Calculated properties

## PtGdSbO6 [P312, #149]
r2SCAN shifted to the HSE06 gap results
refractive index perpendicular to the c axis at 589 nm: 2.19
nc(589 nm): 2.06

## SnHf6C [R-3, #148]
r2SCAN meta-GGA results
EFG tensor eigenvalue Vzz for Hf: -24.5 ×10²¹ V/m²
(Vxx − Vyy)/Vzz at the Hf site: 0.76
Hf quadrupolar coupling magnitude: 2000 MHz
highest Hf NQR frequency: 402 MHz
EFG tensor eigenvalue Vzz for Sn: 5.48 ×10²¹ V/m²
(Vxx − Vyy)/Vzz at the Sn site: 0.00

## Pd5La3Si [Imma, #74]
r2SCAN meta-GGA results
occupation n_3p per Si atom: 2.9
centre of gravity of the occupied Si 3p states with respect to the Fermi energy: -3.37 eV

## TiMo8 [C2/m]
r2SCAN meta-GGA results
calculated energy gap: 0.00 eV

## AgYBaTe2S [Cmcm, #63]
r2SCAN+rVV10 results
effective electron mass in the a direction: 0.31 mₑ
me* along b: 0.63 mₑ
effective electron mass in the c direction: 0.83 mₑ

## RhNiCr2 [P4/mmm, #123]
r2SCAN meta-GGA results
partial DOS of Cr 3d states at EF per eV and Cr atom: 0.81
partial DOS of Ni 3d states at EF per eV and Ni atom: 0.48
partial DOS of Rh 4d states at EF per eV and Rh atom: 0.62

## HgNa3F7 [Cm, #8]
r2SCAN meta-GGA results
atomic volume: 14.0 Å^3/atom

## Cu2Rb2GeCl6 [C2/m, #12]
r2SCAN+rVV10 results
occupation n_4p per Ge atom: 1.5
occupation n_3p per Cl atom: 5.6
centre of gravity of the occupied Cl 3p states with respect to the top of the valence band: -3.73 eV